compound	symmetry	theory	remark	result
TaFe4Ni	F-43m	r²SCAN	-	density of states at the Fermi energy 0.46 per eV per atom
Hf4Sn2CN	P-3m1	r²SCAN	-	total DOS at the Fermi energy calculated with SOC 0.32 per eV per atom
Ca2Sc2Bi2P	I4/mmm	r²SCAN+rVV10	-	reflectance trough wavelength 400 nm; dip reflectance 41 %
Ba2Sr3Zn7	P-62m	r²SCAN	-	per-atom electron population of the occupied Ba(5p) states 6.0; occupied Ba 5p band centre relative to EF -14.20 eV; per-atom electron population of the occupied Zn(3d) states 10; occupied Zn 3d band centre relative to EF -7.32 eV
Hf2Pd2AlBi	I-42d	r²SCAN	-	E_hull 16 meV atom⁻¹; cohesion energy 5.09 eV per atom; mass density 10.66 g/cc; heat of formation with spin-orbit effects included -0.604 eV per atom
Cu3Zn3Te2O12	I213	r²SCAN+U	-	Zn quadrupolar coupling constant CQ (absolute value) 28.2 MHz; highest zero-field quadrupole resonance frequency of the Zn nuclei 8.43 MHz; principal component of the electric field gradient at the tellurium site 1.02 ×10²¹ V/m²; ηQ(Te) 0.00
C6H5BrN2	P21/c	r²SCAN+rVV10	-	valence-band separation Ev1 − Ev2 0.00 eV
AcRh2O6	P-31m	r²SCAN	-	me* (∥ ab) 9.2 mₑ
C14H14O3	P-1	r²SCAN+rVV10	-	⟨q_Bader⟩(C) 0.20 e; ⟨q_Bader⟩(H) 0.06 e; ⟨q_Bader⟩(O) -1.19 e
ScZr5P6	C2/m	r²SCAN	-	mean interband ε″ (800–2500 nm) 14
Ca3Cu7Al2	R-3m	r²SCAN	-	per-atom electron population of the occupied Cu(3d) states 9.8; occupied Cu 3d band centre relative to EF -3.26 eV; per-atom electron population of the occupied Al(3p) states 2.8; occupied Al 3p band centre relative to EF -3.30 eV
Lu3AlO6	Cmc21	r²SCAN	-	effective mass of electrons 0.43 mₑ
Ba5Ni	Cm	r²SCAN	-	Ba 5d partial density of states at the Fermi level per eV per Ba atom 0.33; Ni 3d partial density of states at the Fermi level per eV per Ni atom 0.093
BaCoRuP2	I-4m2	r²SCAN	-	bare Drude plasma energy 3.38 eV; minimum unscreened plasma energy over polarizations 2.17 eV; lowest-energy plasmon 13.27 eV; absorptance averaged over the solar spectrum in the opaque limit 54 %; visible transmittance T_vis at a film thickness of 10 nm 35 %; spectral width of the hyperbolic regime 0.00 eV
U5Re3C8	P4/mbm	r²SCAN	-	mean interband ε″ (800–2500 nm) 36
La2RhIn8	P4/mmm	r²SCAN	metallic, and in good metals electrons carry most of the heat	electronic thermal conductivity κe at room temperature estimated using the Wiedemann-Franz law 35 W m⁻¹ K⁻¹; ratio of bulk modulus to shear modulus 1.76; longitudinal speed of sound 3.84 km s⁻¹; shear-wave speed cs 2.18 km s⁻¹; average sound speed v_avg 2.42 km s⁻¹; Debye characteristic temperature 246 K; lower limit of lattice thermal conductivity 0.53 W m⁻¹ K⁻¹
Rb2ReH9	P-62m	r²SCAN	-	hole mass parallel to the c-axis 4.3 mₑ
Li4Sc3NpSe8	R-3m	r²SCAN	-	net magnetization 0.00 μB/atom
Ta6VMo	I4/mmm	r²SCAN	-	theoretical Eg 0.00 eV
CaSn2N2	R-3m	HSE06	-	theoretical Eg 1.86 eV
K2In2SnO6	C2/m	r²SCAN	-	effective hole mass parallel to b 1.6 mₑ; mh* (3° from a*) 7.1 mₑ; hole effective mass at 3 degrees from the crystallographic c direction 23 mₑ
Sr3SbO6	R-3	r²SCAN	-	⟨q_Bader⟩(Sr) 1.61 e; ⟨q_Bader⟩(Sb) 3.04 e; ⟨q_Bader⟩(O) -1.31 e
Ba2SrAg3Bi4	P-4m2	r²SCAN+rVV10	-	ε1 at 633 nm 7.3; imaginary relative permittivity (2nk) at 633 nm 14
Y4AgSe3	Cmmm	r²SCAN	-	mean Bader atomic volume of silver 34.7 Å^3; mean Bader atomic volume of yttrium 16.4 Å^3; mean Bader atomic volume of selenium 32.1 Å^3
Sc3Mg2Ru	Cmmm	r²SCAN	-	bulk resistivity times mean free path along the axis where the product is largest 41.3 ×10⁻¹⁶ Ω m²
Rb4CeAc3O8	R-3m	r²SCAN+U	-	theoretical Eg (with SOC) 1.07 eV
C16H19BrO3S	P-1	r²SCAN+rVV10	-	effective mass of electrons 3.20 mₑ
Ba2MnHfSe5	Cmc21	r²SCAN+rVV10	-	ΔEf -1.80 eV per atom
Cs2ZnPo2	Ibam	r²SCAN+rVV10	-	electron density-of-states effective mass 0.19 mₑ; effective DOS Nc (T = 300 K) 2.1e+18 per cm³; E_CB2 − E_CB1 0.95 eV; effective mass of holes 1.4 mₑ; density-of-states mass md* for holes 4.3 mₑ; effective density of states in the valence band at room temperature 2.2e+20 per cm³
Ba2Zn4In3Sn	P-4m2	r²SCAN	-	theoretical Eg (with SOC) 0.00 eV
MgRh6As4	P-6m2	r²SCAN	-	bulk resistivity times mean free path along the axis where the product is largest 23.4 ×10⁻¹⁶ Ω m²
Zn3GaAl	P63mc	r²SCAN	-	density of states at the Fermi energy 0.29 per eV per atom